1. the gas-phase reaction AlCl3(py) → AlCl3 + pyridine, py: pyridine: PBE0-D3(BJ) initial-state Al-N bond length for the ligand that is lost 1.979 angstrom, overall Wiberg-Mayer bond order between the leaving ligand and the rest of the complex 0.43, relaxed force constant of the breaking bond 159 N/m, QTAIM charge of the leaving ligand in the reactant 0.04 e, D_e (frozen fragment geometries) 221 kJ mol⁻¹
2. polar orthorhombic (Pca21) HfO2 with Fe on 6.25% of the cation sites and compensating vacancies on 1.56% of the O sites, stress-free, one quasi-random Hf30Fe2O63 cell, single domain, axis 1 the long one and 3 along the polarization as counted from fluorite: LDA (remark: not checked against measurements) piezoelectric charge coefficient (d33) -2.7 pm/V, piezoelectric charge coefficient (d31) -3.2 pm/V, piezoelectric charge coefficient (d32) -2.0 pm/V, piezoelectric charge coefficient (d15) -3.2 pm/V, piezoelectric charge coefficient (d24) 7.7 pm/V, d33,f (clamped film, along c) -4.37 pm/V
3. amorphous SnO2, reaction Sn-O + HF → Sn-F + H-O of one molecule with one Sn-O bond, at one 2.05 Å bond picked for a low transition state, with the attacked Sn bonded to 5 O, and the leaving O to 3 Sn at angles of 106° and 126° to the bond, before the molecule comes: r²SCAN+rVV10 (remark: a learned potential made the glass) Bader charge on the attacked Sn atom 2.50 e, q_Bader(leaving O) -1.26 e
4. dehydrated amorphous SiO2 surface exposing strained silicon atoms and bearing 1.4 free OH groups per square nanometer, C atom (in C3H9Si; bonded to 3 H and Si; one of 3 alike) of reacted SiHMe3 (split into C3H9Si (on O) and H (on Si)), coverage 0.69 × 10¹⁴ cm⁻²: PBEsol ΔSCF on r²SCAN+rVV10 geometries (remark: not checked against measurements; one small patch, and a learned potential made the glass; the surface is metastable, as it has a lower form; other products may be lower) core-level C 1s binding-energy shift (relative to C bonded to 3 H and Si in gaseous SiHMe3) -0.33 eV
5. amorphous HfO2 on an amorphous SiO2 substrate, O atom (bonded to 1 Si at 1.62 Å and 2 Hf at 2.13 to 2.32 Å; 2.4 Å from the defect's centre; 1.0 Å into the amorphous HfO2 from the interface) at an O vacancy (charge 0; 2.7 Å into the amorphous HfO2 from the interface) in a stack: PBEsol ΔSCF on HSE06 geometries (remark: atoms' shifts narrowly missed their lab check; one small model of the interface) ΔE_B(O 1s) referenced to the average line position inside the a-HfO2 layer without the defect 0.77 eV, oxygen 1s chemical shift excluding final-state screening, referred to the average photoemission line inside the amorphous HfO2 film without the defect 0.28 eV, screening contribution to the O 1s binding-energy shift with respect to the average inside the a-HfO2 without the defect 0.49 eV
6. bare Ta(110) surface, ordered monolayer of the carboxylic acid C19H38O2 (R-COOH → RCOO* + ½ H2, R = octadecyl), surface density 3.72 molecules per nm², 2 in each cell: rev-vdW-DF2 (remark: this kind of calculation missed its lab check; a carboxylate has bent over, and binds through its carbon too) molecular layer thickness, taken as the vertical distance from the uncoated surface's top atom to the layer's top atom, H not counted 17.3 angstrom
7. process ZrF4(g) + e⁻ → ZrF3(g) + F⁺(g) + 2e⁻: ωB97M-V//ωB97X-D3(BJ) (remark: not checked against measurements) 0 K thermochemical threshold energy 24.14 eV
8. amorphous-phase Ga2O3, O atom (bonded to 3 Ga; 3.63 Å from the defect) at an O vacancy holding one H (charge -1; as H on metal; the missing O was bonded to 3 Ga; nearest metals Ga at 1.1 Å, Ga at 1.6 Å, Ga at 2.5 Å, Ga at 3.1 Å and Ga at 3.4 Å): LAK on r²SCAN geometries (remark: such values missed their lab check; a learned potential made the glass; metals trap two of the electrons, and in HSE06 such forms are almost never as stable as charge +1) ¹⁷O quadrupolar coupling constant C_Q 4.06 MHz